Calculated properties

formula; case; method; remark; result
V_O with added N near the a-HfO2/a-InGa3Zn2O8 interface; 2.5 Å into the a-InGa3Zn2O8 from interface 1; r²SCAN; "one site in one model; a metastable level in HSE06; the glass itself may hold the carrier; includes a wider rearrangement of the stack; the same calculation in HSE06 missed its lab check"; "(+3/+2) charge transition level above the VBM of amorphous InGa3Zn2O8 1.41 eV; (+2/+1) charge transition level above the VBM of amorphous InGa3Zn2O8 1.14 eV"
oxygen vacancy (V_O) close to the interface between amorphous Al2O3 and amorphous InGa3Zn2O8; 0.8 Å into the a-InGa3Zn2O8 from interface 2; HSE06; "one site in one model; one charge is only metastable; the glass itself may hold the carrier; a lower structure may be missing; this method missed its lab check"; (+2/0) charge transition level above the VBM of amorphous InGa3Zn2O8 3.79 eV